[PBEsol] monoclinic CuCo6 (001) surface [C2/m, monoclinic], film 22.0 angstroms in thickness: net spin moment = 1.42 μB per atom
[BEEF-vdW] trigonal Al2CeGe2 (10-11) surface [P-3m1, trigonal], film 9.7 angstroms in thickness: net spin moment = 0.24 μB per atom
[r2SCAN+rVV10] tetragonal AlNi7 (100) surface [I4/mmm, tetragonal], film 5.2 angstroms in thickness: net spin moment = 0.54 μB per atom
[LDA] NaCl-type NpTe: net spin moment = 2.19 μB per atom
[PBEsol] orthorhombic Co2IrCr (110) surface [Cmcm, orthorhombic], film 8.8 angstroms in thickness (remark: doubtful): net spin moment = 0.34 μB per atom
[r2SCAN] Fe2RuIr8 [C2/m] (remark: not the ground state): net spin moment = 0.53 μB per atom
[r2SCAN+rVV10] rhombohedral Al4Cu2Co (11-20) surface [R-3m, rhombohedral], film 6.9 angstroms in thickness: net spin moment = 0.19 μB per atom
[rev-vdW-DF2] tetragonal Sn3CuO4 [I4mm, tetragonal]: net spin moment = 0.05 μB per atom
[r2SCAN] monoclinic Tm2Si2O7 (110) surface [C2/m, monoclinic], film 5.3 angstroms in thickness (remark: not the ground state): net spin moment = 0.36 μB per atom
[PBEsol] orthorhombic IrPrGe [Pnma, orthorhombic]: net spin moment = 0.69 μB per atom
[HSE06] tetragonal NiPd2CoFe4 [I4/mmm, tetragonal]: net spin moment = 1.97 μB per atom
[PBEsol] cubic InTi3 (110) surface [Fm-3m, cubic], film 6.9 angstroms in thickness (remark: doubtful: the cell's symmetry or starting geometry may have kept it from a lower structure): net spin moment = 0.53 μB per atom
[PBEsol] tetragonal Ga4Co5Mg (110) surface [P4/mmm, tetragonal], film 4.1 angstroms in thickness (remark: doubtful): net spin moment = 0.57 μB per atom
[vdW-DF-C09] Rh4NiSi2 [R-3m], (0001) surface, 13.1 Å film: net spin moment = 0.11 μB per atom
[BLYP] rhombohedral Al2Co2Ti [R3m, rhombohedral]: net spin moment = 0.22 μB per atom
[r2SCAN] hexagonal Co3Y2Ge (10-10) surface [P6_3/mmc, hexagonal], film 4.5 angstroms in thickness: net spin moment = 0.60 μB per atom
[PBEsol] MnPd4Cu4 [I4/mmm]: net spin moment = 0.48 μB per atom
[r2SCAN+rVV10] LiCrSe2 [R-3m], (11-20) surface, 3.7 Å film: net spin moment = 0.75 μB per atom
[HSE06] rhombohedral FeLa (11-20) surface [R-3m, rhombohedral], film 7.9 angstroms in thickness (remark: doubtful: the result may owe much to the strain of another method's geometry): net spin moment = 0.74 μB per atom
[PBEsol] orthorhombic Fe4La2AsPN2 [Amm2, orthorhombic] (remark: doubtful: it relaxed to a cell whose proportions differ from the given one's by over 8%): net spin moment = 0.01 μB per atom
[HSE06] tetragonal NiPdFe (100) surface [I4mm, tetragonal], film 5.2 angstroms in thickness: net spin moment = 1.49 μB per atom
[r2SCAN] GdPt2Ge2 [P4/nmm], (100) surface, 4.3 Å film: net spin moment = 1.40 μB per atom
[HISS] monoclinic Ta2FeS6 [C2/m, monoclinic], 2D form, 1-layer slab: net spin moment = 0.22 μB per atom
[LDA] orthorhombic Ni2Co6Fe [Immm, orthorhombic]: net spin moment = 1.49 μB per atom